Simulation summary

Crystal	Method	Mean clamped-ion dielectric constant	Directionally averaged long-wavelength refractive index	Linear birefringence (e-ray index minus o-ray index)
scheelite VScO4	DFT (LDA)	6.226	2.495	-0.170